Calculated properties

TaZrC2 in P-6m2 was studied in DFT (LDA), where its density of states within about 0.2 eV of the Fermi level equals 0.689 states/eV per atom and its mean Fermi velocity equals 3.224 10⁵ m/s.